DFT results

Calculations on one added water molecule (whole or as two hydroxyls) in amorphous In-Zn oxide (In:Zn = 5:1) (at a site beside a void where it rests at charge 0 as two hydroxyls, with O bonded to In at 2.12 Å, In at 2.12 Å, In at 2.19 Å, and O bonded to Zn at 2.13 Å, Zn at 2.15 Å, In at 2.16 Å) with HSE06 hybrid DFT (remark: a learned potential made the glass; not checked against measurements, and a related check on crystals missed; one site in one model) yield an energy of two hydroxyls relative to the intact molecule of -0.51 eV.
With ωB97M-V/C-PCM//B3LYP-D4, we obtain for the aqueous cleavage of the Si-O bond of SiF3-OSi(NH2)3 (a cluster model of silicon oxynitride) by HF2⁻ (3 further explicit waters, etchant at 1 mol/L, associative path) (remark: this method missed its lab check; the change with temperature is unreliable) a log₁₀(k_TST/s⁻¹) per bond (80 °C, [etchant] = 1 M) of 3.8.
Calculations on the surface step C2H2* + O* → CHC* + OH* on the (10-15) face of ruthenium with optB88-vdW//rev-vdW-DF2 (remark: not checked against measurements) yield a reaction energy relative to isolated adsorbed species, without coadsorbate interactions of -0.17 eV.
Calculations on Al on Zr's site in monoclinic ZrO2 (P21/c) (charge +1, spin 1, about C1 symmetry, nucleus: O with 3 Zr at 2.05 to 2.17 Å, 4.71 Å from the atom with the most spin) with HSE06 hybrid DFT (remark: a lower, rearranged state exists) yield a net p-electron spin within the atom's projector augmented-wave sphere of 0.058 electrons.
Calculations on one molecule of H2O on a suspended monolayer h-BN membrane lacking one nitrogen atom and the three atoms bonded to it (all 6 pore-rim atoms replaced by oxygen) (noncovalently adsorbed) with HSE06-D3(BJ) on r2SCAN+rVV10 geometries yield a calculated E_LUMO − E_HOMO at Γ (68 sheet atoms per periodic cell) of 5.92 eV.
With PBEsol ΔSCF on HSE06 geometries, we obtain for an O atom (bonded to 1 H at 0.97 Å, 1 Si at 1.74 Å and 1 Al at 1.82 Å; bonded to the added H; 1.2 Å into the amorphous SiO2 from the interface) at interstitial H (charge +1; 1.9 Å into the amorphous SiO2 from the interface) in a stack of amorphous Al2O3/amorphous SiO2 heterostructure (remark: atoms' shifts narrowly missed their lab check; one small model of the interface) a ΔEB(O 1s) relative to the same atom in the defect-free system of 3.88 eV, an O 1s chemical shift due to initial-state effects, relative to the same atom in the defect-free system of 3.50 eV and an O 1s chemical shift due to final-state effects, relative to the same atom in the defect-free system of 0.38 eV.
With transition-state theory on optB88-vdW//r2SCAN+rVV10, we obtain for the reaction [C4H9O3P]H* + MoCl5 → [C4H9O3P]MoCl4* + HCl at a full inhibitor layer of butylphosphonic acid (bound by BuPO3H2 + OH* → PC4H10O3* + H2O; 3.4 per nm²), less one molecule per cell, on OH-terminated amorphous SiO2 (4.1 OH nm⁻²) (supercell area 1.45 nm², p_gas = 10 Pa) (remark: not checked against measurements; a chelated product may be lower; no saddle was found; one patch of a glass that a learned potential made; the products lie above the transition state; the slab has a lower form; with estimated vibrations) a log10 of the net turnover frequency in s⁻¹ at 250 °C, neglecting competing reactions of 2.4, a log10 of the net turnover frequency in s⁻¹ at 400 °C, neglecting competing reactions of 4.1 and a log10 of the net turnover frequency in s⁻¹ at 550 °C, neglecting competing reactions of 4.0.
Calculations on a surface W atom (bonded to 10 W, and to N and Hf of the adsorbate; 0.1 Å above the adsorbate-free surface's top heavy atom) beside the adsorbed product of the step Hf(NMe2)4 → Hf(NMe2)3* + NMe2* on adsorbate-free W(110) (surface coverage 0.88 nm⁻²) with r2SCAN+rVV10 (remark: the product may have lower forms) yield a shortest W–W bond length of 2.70 Å, a longest W-W bond distance of 3.25 Å, a W(surface)-N(adsorbate) bond distance of 2.28 Å and a W(surface)-Hf(adsorbate) bond distance of 3.50 Å.
Calculations on the aqueous cleavage of the Si-O bond of SiF3-OSO2OH (a cluster model of SiO2 in sulfuric acid) by HF (3 added explicit waters, c(etchant) = 1 mol/L, associative path instead of the lowest path located) with LC-ωPBE-D3(BJ)/SMD//B3LYP-D4 (remark: this method missed its lab check) yield a Gibbs free energy barrier at 25 °C (largest rise from the reactants or any preceding minimum) of 20.5 kJ/mol.
With transition-state theory on r2SCAN+rVV10, we obtain for the reaction [C4H9S]* + Mo(PhEt)2 → [C4H9S]Mo(PhEt)* + PhEt (Mo(PhEt)2 = bis(ethylbenzene)molybdenum) at a full inhibitor layer of butanethiol (bound by BuSH → C4H9S* + ½ H2; 5.6 per nm²), less one molecule per cell, on bare (100) face of TiN (supercell area 1.78 nm², p_gas = 10 Pa) (remark: not checked against measurements; a product has no bond to the surface, and might desorb; a structure isn't fully relaxed; from a constrained structure, not a true saddle; its electronic state is in doubt; the reference layer relaxed to a lower form; with estimated vibrations) a log10 of the net turnover frequency in s⁻¹ at 150 °C, neglecting competing reactions of -33.8, a log10 of the net turnover frequency in s⁻¹ at 250 °C, neglecting competing reactions of -27.7 and a log10 of the net turnover frequency in s⁻¹ at 350 °C, neglecting competing reactions of -23.5.
Calculations on a Zn atom (bonded to 5 O; 2.73 Å from the defect) at interstitial H (charge +1; as a hydroxyl; nearest metals Ga at 2.3 Å, Ga at 2.7 Å, Zn at 2.7 Å, In at 2.8 Å and Zn at 3.0 Å) in non-crystalline InGaZnO4 formed by cooling at 270 kelvin per picosecond with r2SCAN meta-GGA (remark: such values missed their lab check; a learned potential made the glass) yield a zinc-67 quadrupolar coupling C_Q of 17.5 MHz and an electric-field-gradient (EFG) asymmetry η of 0.76.
With r2SCAN+rVV10 on rescaled rev-vdW-DF2 geometries, we obtain for a substitutional Ru atom in the top layer of Ta(110) (remark: the same calculation in rev-vdW-DF2 missed its lab check on pure metals) a substitution energy of Ru for Ta relative to bulk Ru and bulk Ta of -1.05 eV and a segregation energy E_seg with respect to the same type of site at a depth of 4.6 Å (negative if this site is favoured) of 0.23 eV.
With r2SCAN+rVV10 on rev-vdW-DF2 geometries, we obtain for one Cu atom on a perfect, vacancy-free 1H-NbS2 ML sheet (freestanding) (remark: this method missed its lab check; noisy, as this method makes the sheet falsely magnetic) an adsorption energy at the most stable site, relative to the isolated atom (positive = bound) of 3.45 eV and an energy of the transition state for crossing the sheet, with the free atom as zero of -0.33 eV.
Calculations on a Zn atom (bonded to 4 O; 3.96 Å from the defect) at interstitial H (charge +1; as a hydroxyl; nearest metals Zn at 2.3 Å, Ga at 2.4 Å, Zn at 2.9 Å, Zn at 3.0 Å and In at 3.0 Å) in amorphous In-Ga-Zn oxide (In:Ga:Zn = 2:1:1) with LAK on r2SCAN geometries (remark: such values missed their lab check; a learned potential made the glass; the structure isn't a minimum in HSE06) yield a zinc-67 quadrupolar coupling C_Q of 17.5 MHz.
With rev-vdW-DF2, we obtain for adsorbed MoO2Cl2 on Mo(110) with preadsorbed CH3 at 7.1 per nm² (supercell area of 1.12 nm²) (remark: this method missed its lab check on clean surfaces; it may split as it lands) a coverage-induced change in adsorption energy from the clean surface (positive if weaker) of 2.19 eV.
Calculations on interstitial-type Si defect near the boundary of a SiO2 layer on Si3N4 (6.6 Å into the amorphous Si3N4 from interface 2, bonded to 4 N at charge +4, bonded to 1 H + 2 N + 1 Si at charge -2, Fermi level at the VBM of amorphous Si3N4, against Si) with HSE06 hybrid DFT (remark: one site in one model; the defect moves or rebonds away from this site; not converged with the cell's size; not checked against measurements) yield an E_f (q = +3) of -4.23 eV and an E_f (q = +2) of -3.64 eV.